crystal & symmetry & system & method & remark & result \\
\hline
(010) TaNb$_2$CN$_2$ surface & Immm & 4.4 Å thick layer & DFT (PBE) & doubtful: it includes the strain energy of another functional's geometry & surface energy 1.15 J/m² \\
Cs2SnBr2I4 & I4/mmm & (101) surface, 20.5 Å film & DFT (PBE) & - & ionization energy 5.68 eV \\
ZrTiSi2 & Pmn21 & (100) surface, 7.4 Å film & DFT (PBEsol) & - & work function 3.79 eV \\
HfB2 & P-3m1 & neutral Hf vacancy, 54-atom cell & DFT (PBEsol) & - & density of states within about 0.4 eV of the Fermi level 0.120 states/eV per atom \\